Simulation summary

GaAl2N2P (space group P3m1), (11-20) surface, 6.7 Å film | DFT (r2SCAN) | surface energy σ 0.83 J m-2